Calculated properties

crystal & space group & system & functional & remark & result & expt. \\
\hline
ordered Ca2AsCl0.5Br0.5 & P2/m & - & DFT-PBEsol & doubtful & static dielectric constant 16 & - \\
NiSnTe2 & R-3m & - & DFT (r2SCAN) & - & resistivity ρ at 300 K 17 μΩ·cm & - \\
ordered Hf0.5Ti0.5O2 & I4_1md & - & hybrid DFT (HSE06) & - & a 6.667 Å; lattice parameter c 6.172 Å; density 7.030 g/cm^3; mean NN distance 1.961 Å; min. O–1NN distance 1.926 Å; longest O bond length in the first coordination shell 2.084 Å & Hf0.5Ti0.5O2 (Pbcn): density = 7.21 g/cm³ \\
ordered Hg0.5Zn0.5S0.5Te0.5 & I2_12_12_1 & +1.5% [001] uniaxial strain & DFT-PBEsol & without LO-TO splitting & highest-frequency Γ mode without LO–TO splitting 293 cm⁻¹ & - \\